Calculated properties

formula, space group, system, functional, remark, result
Mo((CH3)3CN)(N(CH3)2)2 adsorbed on Si-terminated Mo5Si3(110), -, -, RPBE//rev-vdW-DF2, the same calculation in rev-vdW-DF2 missed its lab check, "formation energy ΔEf with respect to solid molybdenum and gaseous CH4, NH3 and H2 9.41 eV"
bare Co(0001), -, "reaction H2O → OH* + H* (dissociative adsorption), 0.84 nm² cell", rev-vdW-DF2//r²SCAN+rVV10, not checked against measurements, precursor-state adsorption energy before reaction (negative = bound) -0.43 eV; energy change on going from the separated reactants to the product -0.95 eV
wurtzite GaN, P63mc, "Os_Ga, lowest-energy structure taken separately for each charge", DD-r²SCAN, not checked against measurements, (1+/2+) charge transition level above the VBM 1.22 eV; pressure coefficient of the (+2/+1) charge transition level with respect to the valence band edge -8 meV/GPa; d[EC − ε(+2/+1)]/dP 45 meV/GPa
non-crystalline In–Ga–Zn oxide with [In]:[Ga]:[Zn] = 1:4:1, -, "O atom (bonded to 1 In and 2 Ga; 2.80 Å from the defect) at an O vacancy holding two H (charge 0; as two H on metals; the missing O was bonded to 1 In, 1 Ga and 1 Zn; nearest metals Ga at 1.7 Å, Zn at 2.1 Å, In at 2.3 Å, Ga at 3.3 Å and Ga at 3.7 Å)", HSE06 on r²SCAN geometries, such values missed their lab check; a learned potential made the glass, ¹⁷O quadrupolar coupling constant C_Q 5.01 MHz
non-crystalline In–Ga–Zn oxide with [In]:[Ga]:[Zn] = 1:1:4, -, metal atom (of those within 4 Å) whose 1s level changes most at an O vacancy (charge +2), LAK ΔSCF on r²SCAN geometries, not checked against measurements; a learned potential made the glass; some sites include a lasting rearrangement of the glass, "In 3d binding energy shift scatter (1σ, 6 sites where the selected atom is In) 0.14 eV; Zn 2p binding energy shift scatter (1σ, 17 sites where the selected atom is Zn) 0.27 eV"
a-SiO2 terminated by OH at an areal density of 4.1 nm⁻², -, "band of the symmetric C-H stretch of CH3 bonded to C (mixed with the antisymmetric C-H stretch of CH3 bonded to N; one mode per cell) at the reacting site after the step O-H* + (O)2Hf(NEtMe)2* → (O)3Hf(NEtMe)* + HNEtMe (earlier: Hf(NEtMe)4 binds at O-H and loses NEtMe as HNEtMe, then the grafted group loses NEtMe as HNEtMe to another O-H), 1.5 nm² per periodic cell", r²SCAN+rVV10, "not checked against measurements; one small patch, and a learned potential made the glass; the product may have lower forms", "infrared intensity I⊥ (per cell, field perpendicular to the surface plane) 4.0 km/mol"
ordered Hf0.5Zr0.5O2, Pc, "Y_Zr–Ta_Hf pair, polar o-phase, (001) planes stacked Hf/Zr/Hf/Zr, q = +1, spin state S = 1/2, local symmetry ~C1", DD-PBE0 on HSE06 geometries, "a lower, rearranged state exists", combined contribution of all hafnium atoms to the net spin magnetisation -0.03 electrons; combined contribution of all oxygen atoms to the net spin magnetisation 1.04 electrons; combined contribution of all tantalum atoms to the net spin magnetisation 0.00 electrons; combined contribution of all yttrium atoms to the net spin magnetisation 0.00 electrons; combined contribution of all zirconium atoms to the net spin magnetisation -0.01 electrons
orthorhombic HfO2, Pca21, "Ta_Hf–Sc_Hf pair, lowest-energy structure taken separately for each charge", HSE06, its two charges lie on unlike sites or axes; not checked against measurements, (1-/0) charge transition level above the VBM 4.83 eV; pressure coefficient of the (0/-1) charge transition level with respect to the valence band edge 16 meV/GPa; d[EC − ε(0/-1)]/dP -7 meV/GPa
"wurtzite AlN alloyed with B and La at 4.17% and 4.17% of the cation sites, respectively", -, "stress-free, one Al44B2La2N48 SQS, homogeneous ferroelectric reversal along the path through the layered-hexagonal nonpolar reference", HSE06 on r²SCAN+rVV10 geometries, -, theoretical energy gap (at the transition state) 3.70 eV
zinc-blende GaAs, F-43m, "N on As's site next to Se on As's site, charge +1, Cs symmetry, local vibrational mode: the 3rd highest of 3", r2SCAN, -, ω_harm 431 cm-1; vibrational wavenumber in the harmonic approximation using a cell with 64 sites and a single k point 438 cm-1; localised-mode wavenumber in the harmonic approximation for ¹⁵N rather than ¹⁴N on the defect's N site 417 cm-1
gas-phase dissociation Cr(CO)5(NCMe) → Cr(CO)4(NCMe) + CO, -, NCMe: acetonitrile, PBE0-D3(BJ)//ωB97X-D3(BJ), not checked against measurements, bond cleavage energy at 0 K 1.67 eV
amorphous In-Ga-Zn oxide (In:Ga:Zn = 10:1:1), -, "In atom (bonded to 5 O; 3.84 Å from the defect) at an O vacancy (charge 0; the missing O was bonded to 2 In, 1 Ga and 1 Zn; nearest metals In at 1.4 Å, Ga at 1.7 Å, In at 2.5 Å, Zn at 2.6 Å and In at 3.5 Å)", r2SCAN, not checked against measurements; a learned potential made the glass; with the core hole its sign may differ, initial-state ΔBE(In 1s) vs. the In mean in the defect-free film -0.05 eV; defect-induced initial-state shift in the In 1s binding energy of the same atom -0.11 eV